r²SCAN run on rock-salt InP (Fm-3m, No. 225), As on the P site (As_{P}), on 1 of 27 sublattice sites (remark: doubtful) finished: density of states within about 0.4 eV of the Fermi level = 0.378 states/eV per atom
r²SCAN run on WTaZr2C4 (P2/m, No. 10), Nb on the Ta site (Nb_{Ta}), on 1 of 4 sublattice sites finished: substitution energy = 0.16 eV